HSE06 on r2SCAN geometries predicts that an O atom (bonded to 4 In; 3.85 Å from the defect) at interstitial H (charge -1; as a hydroxyl; nearest metals Zn at 2.2 Å, In at 2.4 Å, In at 2.5 Å, In at 2.7 Å and In at 3.1 Å) in indium zinc oxide (amorphous, 5 In per 1 Zn) (remark: such values missed their lab check; a learned potential made the glass; the structure isn't a minimum in HSE06; it may ionize in a larger cell; metals trap two of the electrons, and in HSE06 such forms are almost never as stable as charge +1; includes a lasting rearrangement of the glass) has a C_Q(¹⁷O) of -2.92 MHz.
HSE06 on r2SCAN geometries predicts that a Zn atom (bonded to 5 O; 3.90 Å from the defect) at an O vacancy (charge 0; the missing O was bonded to 3 In and 1 Ga; nearest metals In at 1.5 Å, Ga at 1.8 Å, In at 2.3 Å, In at 2.4 Å and Zn at 3.0 Å) in amorphous indium gallium zinc oxide with an atomic ratio of In:Ga:Zn = 3:1:2 (remark: such values missed their lab check; a learned potential made the glass; it may ionize in a larger cell; the sign means little, as η is near 1) has a ⁶⁷Zn quadrupole coupling constant (C_Q) of -14.4 MHz.
DD-PBE0 on r2SCAN geometries predicts that an extra Mo atom in amorphous Zr2Al2O7 (mean over cells' lowest sites) (remark: not checked against measurements; a learned potential made the glass) has a (+5/+4) thermodynamic transition level above the valence band edge of 2.30 eV.
ωB97M-V//ωB97X-D3(BJ) gives the product complex of the gas-phase ligand exchange YCp3 + AlCl3 → YCp2Cl + AlCpCl2 (singlet state) (remark: not checked against measurements) a H(298 K) − ΣH(free reactants, 298 K) of -138.0 kJ/mol.
HSE06 ΔSCF on r2SCAN+rVV10 geometries gives a C atom (in CHO2; bonded to H and 2 O) of reacted HCOOH (split into CHO2 (on Y) and H (on O)) on hydroxylated bixbyite Y$_{2}$O$_{3}$(111) surface with 3.1 bridging OH groups per nm² (coverage 0.52 × 10¹⁴ cm⁻²) (remark: not checked against measurements; other products may be lower; less sure, as electrons probably drifted into a level that the hole pulls down) a C 1s XPS peak shift on the binding-energy scale (zero at C bonded to H and 2 O in gas-phase HCOOH) of -2.89 eV.
r2SCAN+rVV10 gives a single adatom of Pt at a step of type A (square microfacet) on Ir(111) (remark: this method missed its lab check on metal adatoms) an E$_{ads}$(step foot) relative to the gas-phase atom (negative = exothermic) of -6.479 eV.
HSE06 predicts that the (Al$_{\mathrm{Mg}}$ + B$_{\mathrm{Mg}}$) complex in MgO (charge +1, spin 1/2, about Cs symmetry, nucleus: O with 1 B at 1.53 Å and 5 Mg at 2.09 to 2.39 Å, 1.53 Å from the atom with the most spin, mean of 2 alike) has a smallest-magnitude principal value of the ¹⁷O hyperfine tensor of -58.1 MHz, a ¹⁷O A-tensor eigenvalue of intermediate magnitude of -58.5 MHz, a ¹⁷O HFC principal value A$_{ii}$ (greatest in magnitude) of -77.0 MHz and a core-polarisation term of the isotropic ¹⁷O HFCC of 2.92 MHz.
r2SCAN-D4/SMD//B3LYP-D4 gives the aqueous cleavage of the Si-O bond of Si(OH)F2-OSiH3 (a cluster model of SiO2) by HF (1 further explicit water, etchant at 1 mol/L, associative path) (remark: this method missed its lab check) a largest free energy barrier at 25 °C measured from the reactants or any preceding minimum of 41.5 kJ/mol and a log10(k$_{Eyring}$/s⁻¹) per bond at 25 °C with 1 mol/L etchant of 5.5.
r2SCAN+rVV10 on rev-vdW-DF2 geometries gives an ordered monolayer of the alcohol C10H5F17O (R-OH → RO* + ½ H2, R = 1H,1H,2H,2H-perfluorodecyl) on bare (111)-oriented aluminum surface (remark: not checked against measurements; a thicker slab binds a little more weakly; a small difference, which magnifies errors) a differential reaction energy per molecule from 2.42 to 2.90 molecules/nm² (negative = favorable) of -0.9 eV and a differential reaction energy per molecule from 2.90 to 3.63 molecules/nm² (negative = favorable) of -2.2 eV.
HSE06 predicts that a regular Si atom (as a self-trapping site) near the interface of HfO2/SiO2 on Si0.75Ge0.25(001) strained to Si (2.4 Å into the amorphous SiO2 from interface 4, the lower (001) face of Si0.75Ge0.25 against SiO2, at a site bonded to 4 O) (remark: one site in one model; shallow levels aren't counted) has a stable charge from the valence band maximum to the conduction band minimum of Si$_{0.75}$Ge$_{0.25}$ of 0.00 e.
HSE06-D3(BJ) on r2SCAN+rVV10 geometries gives an antiparallel bilayer of GaSe-type AlSe on HfSe2 in AbC CbbC stacking (sites lettered from the bottom, anions in capitals, strained to a common lattice) (remark: not checked against measurements) an electrostatic potential of the top vacuum region relative to the bottom one of 83.7 mV.
HISS predicts that Tc$_{\mathrm{Si}}$ in beta-Si$_{3}$N$_{4}$ (total spin moment of 2 μB in the -5 charge state and 1 μB in the -6 charge state) (remark: an unsure charge correction; such values missed their lab check) has a vertical photoionization energy for electron emission from charge state -6 of 1.09 eV and a vertical transition energy for radiative hole capture, initial charge state -6 of 5.53 eV.
ωB97M-V/C-PCM//B3LYP-D4 gives aqueous HF$_{2}$⁻ cleavage of the Si-As bond of the Si(OH)$_{3}$-AsH$_{2}$ cluster, a model of arsenic-doped silicon (plus 3 explicit H2O, etchant conc. 1 M, proceeding associatively) (remark: this method missed its lab check) a ΔG of the second intermediate vs. separated reactants (bond broken, new group bound to the center, 25 °C) of -2.6 kJ/mol and a relative Gibbs energy of the third transition state (hydrogen transfer, 25 °C, separated reactants = 0) of 3.5 kJ/mol.
HSE06 gives Rh$_{\mathrm{i}}$ in GaN (charge +2, spin 1/2, about Cs symmetry, nucleus: Ga with 4 N at 1.93 to 2.01 Å, 4.14 Å from the atom with the most spin, mean of 2 alike) (remark: the isotropic part lacks core polarization) a ⁶⁹Ga A-tensor eigenvalue of least magnitude of 27.5 MHz, an intermediate-magnitude principal value of the ⁶⁹Ga hyperfine tensor of 27.6 MHz and a ⁶⁹Ga A-tensor eigenvalue of largest magnitude of 32.9 MHz.
optB88-vdW//rev-vdW-DF2 gives HCOOH* → CHOH* + O* on Mo(110) precovered with 2.7 N(CH$_{3}$)$_{2}$/nm² (A = 1.12 nm²) (remark: the same calculation in rev-vdW-DF2 missed its lab check on clean surfaces' barriers; the barrier may be too high, as the path starts above the reactants' lowest state) an activation energy from the adsorbed reactant of 0.31 eV, an E$_{a}$,rev (from separately adsorbed products) of 1.59 eV and a transition-state destabilisation relative to the clean surface, both energies referenced to the gas (positive = less stable) of 0.06 eV.
HISS predicts that the (As$_{\mathrm{Ga}}$ + Vac$_{\mathrm{Ga}}$) complex in GaAs (total spin moment of 1 μB in the 0 charge state and 0 μB in the -1 charge state) (remark: such values missed their lab check) has a full width at half maximum of the emission band at 0 K for electron capture at charge 0 of 0.18 eV.
LDA gives an SnS-type monolayer of SnSiTe2 (Si and Te above, Sn and Te below) (in a form with the polar displacement along the diagonal, on its own relaxed lattice) (remark: not checked against measurements) an energy relative to the polar phase of 11.23 meV per 4-atom cell.
r2SCAN on HSE06 geometries gives the (Li$_{\mathrm{Zn}}$ + Vac$_{\mathrm{O}}$) complex in ZnO (charge 0, spin 1/2, about Cs symmetry, nucleus: O with 4 Zn at 1.93 to 1.99 Å, 4.56 Å from the atom with the most spin) (remark: this charge is never the stable one) a ¹⁷O C$_{Q}$ of -0.98 MHz and a Voronoi atomic spin population ρ of 0.018 electrons.
r2SCAN on HSE06 geometries predicts that Al on Ga's site next to Fe on Ga's site in β-Ga2O3 (C2/m) (charge +1, spin 2, on the Ga site with 6 O at a mean 2.00 Å and the Ga site with 6 O at a mean 2.00 Å, about C1 symmetry, nucleus: O with 1 Fe at 1.89 Å and 3 Ga at 1.91 to 2.18 Å, 1.89 Å from the atom with the most spin) (remark: the ground state is unsure; in a test radical the isotropic part was over 25% off the all-electron value) has a ¹⁷O isotropic hyperfine coupling constant of -4.16 MHz and an anisotropic ¹⁷O hyperfine coupling constant b (A∥ = a + 2b) of 2.65 MHz.
DD-RSH-CAM gives Sn$_{\mathrm{Ga}}$ in ordered Ga$_{0.25}$Al$_{0.75}$P (P-43m, no. 215) (alloy with ordered site occupancies) (remark: this charge state isn't settled) a nearest-neighbor Sn-P distance (charge state +1) of 2.49 Å, a magnitude of the Sn displacement from its lattice site for defect charge +1 of 0.00 Å, a nearest-neighbor Sn-P distance (charge state 0) of 2.51 Å and a magnitude of the Sn displacement from its lattice site for defect charge 0 of 0.03 Å.
optB86b-vdW on r2SCAN geometries gives Ir migration by the interstitial mechanism in Ti (P63/mmc) (remark: not checked against measurements; activation energies built on it missed their lab check) an E$_{m}$ (3D) of 0.29 eV.
HSE06 gives O on P's site next to Te on P's site in zinc-blende GaP (F-43m) (charge +1, spin 1/2, about C1 symmetry, nucleus: Ga with 4 P at 2.36 Å, 3.87 Å from the atom with the most spin, the lower in isotropic coupling's size of 2 such) (remark: this charge is never the stable one) a Voronoi atomic spin population ρ of 0.022 electrons, a PAW-sphere s spin population of the atom of 0.007 electrons, a spin-up minus spin-down p occupation in the atom's PAW sphere of 0.009 electrons and a d contribution to the site's PAW-sphere spin magnetisation of 0.004 electrons.
HISS + one-dimensional multiphonon theory with HSE06 coupling gives the (As$_{\mathrm{Si}}$ + As$_{\mathrm{Si}}$) complex in Si (total spin moment of 0 μB in the +2 charge state and 1 μB in the +1 charge state) (remark: the pair isn't bound at some charges; from an extrapolated curve; other routes probably dominate; such values missed their lab check badly, and real capture can be far faster) a direct multiphonon-emission cross section for conduction-band electron capture at 300 K, q = +2 of 6.8e-17 cm².
LC-ωPBE-D3(BJ)/SMD//B3LYP-D4 predicts that the oxidation of the Ge–Si bond in SiGe (modeled by the cluster GeH$_{3}$-SiH$_{3}$) by H$_{2}$O$_{2}$ combined with NH$_{3}$ in aqueous solution (3 more explicit waters, c(etchant) = 1 mol/L, etchant preassembled, oxidation in multiple steps) (remark: this method missed its lab check; ωB97M-V's barriers for Ge and SiGe are far above those from measured etch rates) has a largest free energy barrier at 25 °C measured from the reactants or any preceding minimum of 103.0 kJ/mol and a log10(k$_{Eyring}$/s⁻¹) per bond at 25 °C with 1 mol/L pre-associated etchant of -5.2.
CCSD(T)//ωB97X-D3(BJ) predicts that the gas-phase DEA pathway from Fe(O$_{2}$CH)$_{2}$ to the fragment anion O$_{2}$CH⁻ and its neutral counterpart Fe(O$_{2}$CH) (remark: not checked against measurements; a ground state's spin is unsure) has a 0 K thermochemical limit for the reaction of 1.60 eV.
r²SCAN gives the 99 O atoms in amorphous indium gallium zinc oxide with an atomic ratio of In:Ga:Zn = 1:2:1 (defect-free, melt-quenched sample 7) (remark: such values missed their lab check; a learned potential made the glass) a ¹⁷O C_Q magnitude averaged over all sites of 4.07 MHz, an average absolute nuclear quadrupole coupling constant (C_Q) of ¹⁷O for the 58 sites with 3-fold metal coordination of 5.13 MHz and an average absolute nuclear quadrupole coupling constant (C_Q) of ¹⁷O for the 40 sites with 4-fold metal coordination of 2.59 MHz.
r2SCAN+rVV10 predicts that the reaction Si-CH3 + H2S → Si-SH + CH4 of one molecule with one Si-CH3 bond in organosilicate glass (SiCOH) with one methyl group to each Si (modelled as Si22C22O33H66) (at one 1.85 Å bond picked for a low transition state, with the attacked Si bonded to 2 O and 2 C, and the leaving C to 3 H and 1 Si at angles of 111°, 111° and 113° to the bond, at the transition state) (remark: the glass is a bond-switching model) has a net Bader charge of the silicon atom under attack of 2.97 e, a Bader charge of the leaving carbon of -0.51 e, a net Bader charge on the reacting molecule's S of -0.46 e and a Bader charge on the transferred H atom of 0.15 e.
r²SCAN predicts that Cr on Al's site in Ti2AlN (P63/mmc) (remark: not checked against measurements) has a defect formation energy of dissolved Cr, chemical potentials fixed by bulk Cr and bulk Al of 1.46 eV.
optB86b-vdW predicts that parallel bilayer GaS sliding from the AbbA BccB to the AbbA CaaC configuration (+4% in-plane biaxial strain, sites labeled bottom to top, uppercase for anions and lowercase for cations) (remark: not checked against measurements) has a FK-model line energy of a shear stacking boundary of 0.714 eV/nm, a tensile domain wall energy γ$_{DW}$ from the Frenkel-Kontorova model of 1.101 eV/nm and a FK-model width of a tensile domain boundary of 5.72 nm.
LAK on r2SCAN geometries gives a Ga atom (bonded to 4 O; 3.77 Å from the defect) at interstitial H (charge -1; as H on metal; nearest metals Ga at 1.5 Å, Ga at 2.3 Å, Ga at 2.9 Å, Ga at 3.3 Å and In at 3.4 Å) in indium gallium oxide (amorphous, 1 In per 5 Ga) (remark: such values missed their lab check; a learned potential made the glass; usually not the lowest form at this charge) a ⁷¹Ga C_Q of 19.2 MHz.
r2SCAN+rVV10 predicts that the etch step *AlF2 + *O + HF(g) + HF(g) → *AlF2-F + *O-H + HF(g) (HF splitting its H-F bond over AlF2 and O, with a second HF as the proton's relay) on Al$_{2}$O$_{3}$(0001) (α phase) with a fluorinated surface of 5.1 terminal and 5.1 bridging F per square nanometre (in-plane cell area of 1.37 nm²) (remark: not checked against measurements; a barrierless path may exist; a higher saddle may lie on the way; the molecule first splits at other atoms; the product isn't quite the equation's; the saddle covers only a later part of the step; the saddle covers only part of the step) has an activation barrier in the backward direction from an intermediate of 0.28 eV.
PBEsol on HSE06 geometries predicts that Na$_{\mathrm{C}}$ in diamond (C) (spin-1/2 defect with charge -2 in a roughly C_3v configuration) (remark: not a gapped ground state in this method) has a total spin population on the C atoms of 0.94 electrons and a total spin population on the Na atoms of 0.06 electrons.